formula, space group, theory, electron band mass [m_e]
Fe3O2(PO4)2, P21/c, r²SCAN+U, 20.00
Rb2ThF6, #189, r2SCAN, 2.60
BaV(PO4)2, #12, r²SCAN+U, 5.30
Pd3Se2S, P42/mbc, r2SCAN, 0.32